Within r2SCAN+rVV10, a shorted FeCAP made of (001)-oriented Pca21 Hf0.5Zr0.5O2 and W(110) electrodes (8 cation planes thick, ordered alloy, bcc W strained to fit the film, abrupt single-domain model, polarization counted from cubic fluorite, with Mo in place of all the outermost cations and 1 O added for each outermost cation at its top interface, polarized away from the top interface, planes counted from the interface that the polarization points away from) (remark: not checked against measurements) is found to have a mean cation Bader charge in cation plane 1 of 2.09 e, a mean cation Bader charge in cation plane 2 of 2.67 e, a mean cation Bader charge in cation plane 3 of 2.67 e, a mean cation Bader charge in cation plane 4 of 2.67 e, a mean cation Bader charge in cation plane 5 of 2.67 e and a mean cation Bader charge in cation plane 6 of 2.67 e.